Ba4SiGeS4Se4 (#6), +1.5% uniaxial strain along [010] | r2SCAN | static dielectric constant: 12.4
YCuSnSe2S (#9) | r2SCAN | static dielectric constant: 20.8
zircon-type lutetium vanadate, +2.4% uniaxial strain along [001] | r2SCAN | static dielectric constant: 13.1
CsNa2SbSeS3 (#8) | r2SCAN | static dielectric constant: 6.9
Y2ScInN4 (#139) | PBEsol (remark: doubtful) | static dielectric constant: 82.6
CsAcF4 (#123), +1% uniaxial strain along [001] | r2SCAN | static dielectric constant: 7.4
Cd2GeSe4 (#121), +2.4% biaxial strain in the (001) plane, other dimensions held | r2SCAN | static dielectric constant: 9.9
ZnAl2Se4 (zinc aluminum selenide) (#111), -0.75% uniaxial strain along [110] | PBEsol+U | static dielectric constant: 9.4
Cs2InGaH4 (#38) | r2SCAN (remark: doubtful) | static dielectric constant: 9.0
NaNbO2 (R3m) | PBEsol | static dielectric constant: 10.7
KRbCa2AsSb (P4mm) | r2SCAN+D4 | static dielectric constant: 12.8
AgLiSn2Br6 (R3), on the lattice of NaLiSn2Br6 | r2SCAN | static dielectric constant: 11.5
ilmenite-type sodium metaniobate | PBEsol | static dielectric constant: 14.5; vs lab value: NaNbO3 (perovskite, Pbcm): static permittivity = 350
Cs2AgAs (#63), +1.5% biaxial strain in the (001) plane | r2SCAN | static dielectric constant: 11.7
BaPbF6 (barium hexafluoroplumbate(IV)) (#166), on the lattice of BaSnF6 | r2SCAN | static dielectric constant: 8.3
high-pressure δ-divanadium pentoxide, +3% biaxial strain in the (010) plane | r2SCAN | static dielectric constant: 133.6; vs lab value: unstrained V2O5 (Pmmn): static permittivity = 14
CsKS (#131) | SG4 | static dielectric constant: 8.7
CsK3SSe (#160) | PBEsol | static dielectric constant: 6.7
Mg2PbGeN4 (#31), on the lattice of Mg2SnGeN4 | r2SCAN (remark: doubtful) | static dielectric constant: 10.5
LaYMo2N6 (#6) | PBEsol (remark: doubtful) | static dielectric constant: 25.6
Cd2Zn3S2Se3 (#44), -2.25% uniaxial strain along [010], other dimensions held | r2SCAN | static dielectric constant: 9.3
Li2ZnCl4 (lithium zinc chloride) (#111) | PBEsol | static dielectric constant: 4.9
4H-zinc monosulfide, +1% uniaxial strain along [11-20] | r2SCAN | static dielectric constant: 8.5; vs lab value: unstrained ZnS (sphalerite, F-43m): static permittivity = 8.3 (at 10^12 Hz)
Ca4As2HBr (R-3m) | PBEsol | static dielectric constant: 22.1